## Si(110):H (one H per top Si atom) after 7.2 nm⁻² of the H is displaced by Br, removal of one surface atom as SiBr(g), periodic surface cell, 1.25 nm² in area
HSE06//r²SCAN+rVV10 results
remark: not checked against measurements; a rebuilt layer, which a real surface needn't reach; an upper bound
removal energy (at the easiest site found, with any ligands taken from the surface): 5.20 eV

## rearranged F-bearing amorphous SiO₂ surface at an adsorbed HF coverage of 2.8 nm⁻², removal of one surface atom as SiF4(g), periodic surface cell, 1.45 nm² in area
r²SCAN+rVV10 results
remark: not checked against measurements; a rebuilt layer, which a real surface needn't reach; an upper bound; one patch of a glass that a learned potential made
removal energy (at the easiest site found, with any ligands taken from the surface): 1.74 eV

## initially clean Cu(100) after adsorption of 7.9 Br atoms per nm², removal of one surface atom as CuBr(g), periodic surface cell, 1.01 nm² in area
rev-vdW-DF2//r²SCAN+rVV10 results
remark: not checked against measurements; an upper bound
removal energy (at the easiest site found, with any ligands taken from the surface): 3.14 eV

## F-covered TiN(100) at a coverage of 16.8 F atoms/nm², starting from the clean surface, removal of one surface atom as TiF(g), periodic surface cell, 0.71 nm² in area
rev-vdW-DF2//r²SCAN+rVV10 results
remark: not checked against measurements; a rebuilt layer, which a real surface needn't reach; an upper bound; the slab may be too thin
removal energy (at the easiest site found, with any ligands taken from the surface): 7.76 eV

## initially bare AlN(10-10), after adsorbing 13.0 H per nm², removal of one surface atom as NH3(g), 0.93 nm² cell
HSE06//r²SCAN+rVV10 results
remark: not checked against measurements; an upper bound
removal energy (at the easiest site found, with any ligands taken from the surface): 5.67 eV

## initially bare Si0.5Ge0.5(100), with buckled dimers (p(2×2)), after adsorbing 16.3 F per nm², removal of one surface atom as GeF(g), periodic surface cell, 1.23 nm² in area
RPBE//r²SCAN+rVV10 results
remark: not checked against measurements; a rebuilt layer, which a real surface needn't reach; an upper bound; one random arrangement of the alloy
removal energy (at the easiest site found, with any ligands taken from the surface): 2.53 eV

## initially clean Ni(111) after adsorption of 14.4 Cl atoms per nm², removal of one surface atom as NiCl2(g), periodic surface cell, 0.62 nm² in area
rev-vdW-DF2//r²SCAN+rVV10 results
remark: not checked against measurements; a rebuilt layer, which a real surface needn't reach; an upper bound; its electronic state is in doubt
removal energy (at the easiest site found, with any ligands taken from the surface): 1.69 eV

## initially clean Al(111) after adsorption of 1.2 I atoms per nm², removal of one surface atom as AlI(g), periodic surface cell, 0.83 nm² in area
rev-vdW-DF2//r²SCAN+rVV10 results
remark: not checked against measurements; an upper bound
removal energy (at the easiest site found, with any ligands taken from the surface): 2.37 eV

## initially clean Ru(0001) after adsorption of 23.8 O atoms per nm², removal of one surface atom as RuO3(g), periodic surface cell, 0.76 nm² in area
r²SCAN+rVV10 results
remark: not checked against measurements; a rebuilt layer, which a real surface needn't reach; an upper bound; r2SCAN+rVV10's magnetism here may be an artefact
removal energy (at the easiest site found, with any ligands taken from the surface): 3.91 eV

## bare HfO₂(001) (monoclinic, rearranged, 2.8 O replaced per nm², 2 F added per O removed), removal of one surface atom as HfF4(g), periodic surface cell, 1.05 nm² in area
r²SCAN+rVV10 results
remark: not checked against measurements; an upper bound
removal energy (at the easiest site found, with any ligands taken from the surface): 6.99 eV

## fluorinated monoclinic ZrO₂(001) with 7.5 bridging F/nm², after adsorption of 7.5 HF/nm², removal of one surface atom as H2O(g), periodic surface cell, 1.07 nm² in area
HSE06//r²SCAN+rVV10 results
remark: not checked against measurements; a rebuilt layer, which a real surface needn't reach; an upper bound
removal energy (at the easiest site found, with any ligands taken from the surface): 0.72 eV

## HCl-treated amorphous InGaZnO₄ (bare before treatment, 6.0 HCl/nm² adsorbed), removal of one surface atom as ZnCl2(g), periodic surface cell, 1.16 nm² in area
r²SCAN+rVV10 results
remark: not checked against measurements; a rebuilt layer, which a real surface needn't reach; an upper bound; one patch of a glass that a learned potential made
removal energy (at the easiest site found, with any ligands taken from the surface): 2.30 eV